Compound  Space group  Case  Functional  a-axis lattice constant [angstrom]  Unit-cell parameter c [angstrom]  ρ [g/cm3]  Nearest-neighbor distance averaged over all atoms [angstrom]  Minimum distance from S to its nearest neighbors [angstrom]  Distance from S to its farthest first-shell neighbor [angstrom]
MoSeS  P-3m1  (0001) plane strained biaxially by -1.6%  r2SCAN+D3(BJ)  3.181  25.51  6.149  2.453  2.403  2.404